Crystal, Symmetry, Case, Method, Remark, Work function [eV]
LaPtGa3, I4mm, "(100) surface, 10.8 Å film", DFT (PBEsol), -, 4.1
Fe2VNb (1 1 0) surface, #123, t_film = 3.9 Å, DFT (r2SCAN), doubtful, 4.2
Mo8W2Ta (1 1 0) surface, #12, t_film = 12.4 Å, hybrid DFT (HSE06), -, 4.0
InPt2SrSb (0 1 0) surface, #11, t_film = 4.5 Å, HISS+SOC, doubtful, 3.3
ZnCuAuHf (1 1 0) surface, #216, t_film = 8.9 Å, DFT (r2SCAN), -, 4.4
Rh4Sc (1 1 0) surface, #87, t_film = 8.6 Å, rev-vdW-DF2, -, 5.1
NbAlC2 (11-20) surface, #166, t_film = 9.3 Å, WC, -, 4.3
In4PtSc5 (1 0 1) surface, #123, t_film = 9.6 Å, SG4, -, 3.4
AlV3 (1 1 0) surface, #123, t_film = 8.6 Å, DFT (PBEsol), -, 4.8
Pt3Hf2Mg2 (10-11) surface, #166, t_film = 11.7 Å, r²SCAN+D3(BJ)-ATM, -, 3.3
AlIn4Ti5 (1 0 1) surface, #123, t_film = 8.7 Å, hybrid DFT (HSE06), -, 3.5
Zn2Mo3N (0 0 1) surface, #213, t_film = 10.1 Å, HISS, -, 4.2
LaPd4Sn6, -, "(001) film, about 10 Å thick (on the ordered crystal's own axes)", DFT (PBEsol), -, 4.4
TiZr2Te6, -, 2D form, DFT (r2SCAN), -, 5.0
Co2Sc3Si4 (0 1 0) surface, #12, t_film = 7.8 Å, hybrid DFT (HSE06), -, 4.2
Cu2Sb2S5, -, "Sn substituting for Sb in a sheet, 1 in 8", DFT (r2SCAN), -, 6.0
LaVO3, Pnma, "(100) surface, 11.0 Å film", DFT (PBEsol), not the ground state, 3.2
ZnCaBa, -, "(110) slab, thickness ~11 Å, La replacing the outermost Ba atoms", DFT (PBEsol), -, 3.1
Al3Ag7 (0 0 1) surface, #2, t_film = 14.0 Å, optB88-vdW, -, 4.2
MgZrPdAg, F-43m, "(110) surface, 13.9 Å film", DFT (LDA), -, 4.1
Pt3W (1 0 0) surface, #59, t_film = 6.8 Å, DFT (r2SCAN), -, 5.3
GaCuLa (10-10) surface, #189, t_film = 18.2 Å, DFT (r2SCAN), -, 2.7
Co6Ti7 (10-11) surface, #166, t_film = 4.2 Å, DFT (PBEsol), -, 4.0
NbSe2I2, -, "neutral V_Nb in a sheet, cell size N_atoms = 30", SCAN+rVV10, doubtful, 5.4